Simulation summary

Compound & Space group & Case & Theory & Remark & Result \\
\hline
hexagonal iron germanide & P6/mmm & +1.5% biaxial strain in the (10-10) plane & r2SCAN & - & minimum optical phonon frequency ω_min at the Γ point (imaginary modes negative) 111.4 cm^-1 \\
La3Au3SbAs2H3 & R3 & - & PET-OMAD-S (machine-learned potential) & without LO-TO splitting & highest-frequency Γ mode without LO–TO splitting 1342 cm^-1 \\
SrPtO3 & Cmcm & - & WC & - & effective mass of electrons 1.25 m0 \\
monoclinic TaAu2 & P21/m & - & r2SCAN & - & calculated band gap E_g 0.00 eV \\